Simulation summary

amorphous SiO2 with 4.1 OH per nm², tricarbonyl(1,3-cyclohexadiene)ruthenium adsorbed on a full inhibitor layer of butylphosphonic acid (bound by BuPO3H2 + OH* → PC4H10O3* + H2O; 3.4 per nm²), less one molecule per cell,, 1.45 nm² cell, gas at 10 Pa by transition-state theory on rev-vdW-DF2//r2SCAN+rVV10 (remark: not checked against measurements; one patch of a glass that a learned potential made; the slab has a lower form; with estimated vibrations) -> log10 of the equilibrium site occupancy (fraction of sites) by the intact molecule at 250 °C, neglecting reactions -8.0
a-Si3N4 surface bearing 4.3 NH2 groups and 4.3 NH groups per nm², bis(ethylcyclopentadienyl)ruthenium adsorbed on a full inhibitor layer of hexafluoroacetylacetone (enol) (bound by Hhfac + NH2* → C5HO2F6* + NH3; 1.7 per nm²), 1.16 nm² supercell, gas pressure 10 Pa by transition-state theory on r2SCAN+rVV10 (remark: not checked against measurements; one patch of a glass that a learned potential made; the slab has a lower form; with estimated vibrations) -> log10 of the equilibrium site occupancy (fraction of sites) by the intact molecule at 250 °C, neglecting reactions -8.3